First-principles data

Cu2GeSe2Te (Imm2, orthorhombic)
functional: r2SCAN+SOC
formation energy: -0.23 eV per atom

VHfTaO6 (P4_2nm, tetragonal)
functional: DFT-PBEsol
formation energy: -2.91 eV per atom

ordered Sc0.4In0.4Al0.2N (R3m, rhombohedral)
functional: PET-OMAD-S+D3(BJ) (machine-learned potential)
formation energy: -1.09 eV per atom

Y2Au2S3O (Pm, monoclinic)
functional: DFT-PBEsol
formation energy: -1.48 eV per atom

Li2HgSiS2Se2 (Fmm2)
functional: DFT (LDA)
formation energy: -0.84 eV per atom

Ru5Cu (P-6m2, hexagonal)
functional: DFT-HSE06
remark: doubtful: it includes the strain energy of another functional's geometry
formation energy: 0.12 eV per atom

ZrNiAuAl (P-6m2, hexagonal)
functional: r2SCAN+rVV10
formation energy: -0.62 eV per atom

Pb6S2TeSe3 (Amm2)
functional: PET-MAD-S 1.6 (machine-learned potential)
formation energy: -0.64 eV per atom

Sr4SbCl5 (Immm, orthorhombic)
functional: BLYP
formation energy: -2.35 eV per atom

ordered Cs0.25Rb0.75AsH (P1, triclinic)
functional: r2SCAN+D4
formation energy: -0.38 eV per atom

PtPdAl2 (Fm-3m, cubic)
functional: DFT-PBEsol
formation energy: -0.95 eV per atom

Ga5As3Se3 (Pmm2, orthorhombic)
functional: DFT (LDA)
remark: doubtful: it includes the strain energy of another functional's geometry
formation energy: -0.41 eV per atom